DFT results

When the (001) surface of PdIn4 in P4/nbm (11.6 Å film) is calculated with DFT-PBEsol, the surface energy σ is 0.5 J m⁻².

When the (110) face of WMo2Cr in P4/mmm (6.5 Å thick) is calculated with DFT (r2SCAN), the surface energy σ is 3.2 J m⁻².

When the (10-11) face of yttrium hypocarbide electride in R-3m (9.1 Å thick) is calculated with PET-OMAD-S (machine-learned potential), the surface energy σ is 0.9 J m⁻².

When the (001) face of Sc2TiNbGe2 in P-4m2 (14.6 Å thick) is calculated with PET-OMAD-S (machine-learned potential), the surface energy σ is 0.9 J m⁻².

When the (100) face of Sc5GeTe4 in I4/m (18.2 Å thick) is calculated with DFT (LDA) (remark: doubtful: it includes the strain energy of another functional's geometry), the surface energy σ is 0.9 J m⁻².

When the (100) surface of Ni7Al in I4/mmm (3.5 Å film) is calculated with r2SCAN+rVV10 (remark: doubtful: it includes the strain energy of another functional's geometry), the surface energy σ is 2.7 J m⁻².

When the (010) face of Y2Cr2C3 in C2/m (5.0 Å thick) is calculated with rMS-RPBEl (remark: doubtful: it includes the strain energy of another functional's geometry), the surface energy σ is 2.0 J m⁻².

We ran PBEsol+SOC on the (101) face of CoCuSn4 in P4/mmm (3.6 Å thick) (remark: doubtful: it includes the strain energy of another functional's geometry) and found that its surface energy σ is 0.8 J m⁻².

When the (100) face of Pd2Al in Pnma (8.1 Å thick) is calculated with hybrid DFT (HSE06) (remark: doubtful: it includes the strain energy of another functional's geometry), the surface energy σ is 1.6 J m⁻².

We ran DFT (r2SCAN) on the (110) face of Fe3Pd5 in P4/mmm (5.7 Å thick) (remark: doubtful: it includes the strain energy of another functional's geometry) and found that its surface energy σ is 1.8 J m⁻².

We ran DFT (LDA) on the (100) face of La3Si2C2 in I4/mmm (3.8 Å thick) (remark: doubtful: it includes the strain energy of another functional's geometry) and found that its surface energy σ is 1.1 J m⁻².

We ran r2SCAN+rVV10+SOC on the (101) face of Ti3Ru2Pt in P4/mmm (8.8 Å thick) and found that its surface energy σ is 2.8 J m⁻².

When the (100) surface of ScRuPtSn in I-4m2 (8.6 Å film) is calculated with vdW-DF3-opt1 (remark: doubtful: it includes the strain energy of another functional's geometry), the surface energy σ is 1.8 J m⁻².

We ran DFT-PBEsol on the (001) face of ZrBi in P2_13 (11.5 Å thick) and found that its surface energy σ is 1.1 J m⁻².

When the (100) face of FePd2Cu in I4/mmm (3.9 Å thick) is calculated with DFT-PBEsol, the surface energy σ is 2.0 J m⁻².

When the (110) face of PtPd4Ni4 in I4/mmm (11.3 Å thick) is calculated with DFT (r2SCAN) (remark: doubtful: it includes the strain energy of another functional's geometry), the surface energy σ is 1.7 J m⁻².

We ran EAM (force field) on the (110) face of MgPt8 in I4/mmm (5.9 Å thick) and found that its surface energy σ is 2.6 J m⁻².

We ran DFT-PBEsol on the (100) face of KNaCdSnS4 in I-4 (10.5 Å thick) and found that its surface energy σ is 0.3 J m⁻².

When the (10-10) face of UBi2O6 in P-3m1 (10.0 Å thick) is calculated with CHGNet 0.3.0 (machine-learned potential), the surface energy σ is 0.6 J m⁻².

When the (10-10) face of MgZn2-type KNa2 (12.7 Å thick) is calculated with DFT (r2SCAN), the surface energy σ is 0.2 J m⁻².

We ran MACE-MPA-0 (machine-learned potential) on the (101) face of Mo2Ni in I4/mcm (7.4 Å thick) and found that its surface energy σ is 2.5 J m⁻².

When the (0001) surface of Ag4CuS2 in R-3m (14.2 Å film) is calculated with DFT (r2SCAN), the surface energy σ is 0.2 J m⁻².

When the (11-20) surface of MnCuGa in P-6m2 (8.1 Å film) is calculated with AM05 (remark: doubtful: it includes the strain energy of another functional's geometry), the surface energy σ is 1.9 J m⁻².

When the (010) face of TiPt2 in Immm (7.5 Å thick) is calculated with r2SCAN+SOC (remark: doubtful: it includes the strain energy of another functional's geometry), the surface energy σ is 2.7 J m⁻².